Calculated properties

Al (Fm-3m), (001) surface, 16.1 Å film / DFT-PBE / average nearest-neighbor distance 2.850 Å / geometric slab thickness excluding atomic radii 14.13 Å / shortest interatomic distance 2.845 Å
(110) SnSSe surface (#74), film 10.6 angstroms in thickness / LAK / CBM depth below vacuum 5.04 eV
SiC3 (#160), P(C) (next to 3 C and 1 Si), -0.75% biaxial strain in the (0001) plane (cubic {111}), 1 in 21 substituted / DFT-PBEsol / cell length a 2.799 Å / c 14.38 Å / average distance from the impurity site to the 4 nearest atoms 1.941 Å / relative variation of the volume per atom 2.327 %
(11-20) MoWN2 surface (#187), film 7.1 angstroms in thickness / rev-vdW-DF2 / density of electronic states g(E) within roughly 0.2 eV on either side of the Fermi level 0.617 states/eV per atom
(100) MgSiO3 surface (#12), film 15.5 angstroms in thickness / HSE06@PBE / calculated E_g 5.10 eV [expt.: bulk MgSiO3 (enstatite, Pbca): band gap = 8.8 eV (300 K, normal-incidence specular reflectance)]
Pt3PdGeSi3 (#6), neutral Pt(Pd), relative to the pure elements, supercell of 32 atoms / PET-OMAD-S (machine-learned potential) / E_f -0.16 eV
(001) CoNiGeSi surface (#4), film 9.2 angstroms in thickness / DFT-PBEsol / work function Φ 4.55 eV
TiVO4 (I-4m2), (100) surface, 5.6 Å film / DFT-PBEsol / magnetic moment 0.13 μB/atom
(100) high-temperature LaIr2Si2 surface, film 6.3 angstroms in thickness / PET-OMat-S (machine-learned potential) / surface energy σ 1.41 J/m2
BiIn2SbTe6 (#8) / PBE+D3(BJ) / average layer spacing d_avg 9.839 Å
Mo3CrN4 (P-3m1) / DFT-PBEsol / density of electronic states g(E) within roughly 0.2 eV on either side of the Fermi level 0.485 states/eV per atom / G_VRH 233.6 GPa / Young's modulus E in the Hill approximation 581.3 GPa / elastic stiffness constant C11 647.5 GPa / elastic stiffness constant C12 217.3 GPa / elastic stiffness constant C13 221.2 GPa
Pd2SiGe (Pmc21), (010) surface, 18.5 Å film / DFT-PBE / work function Φ 4.29 eV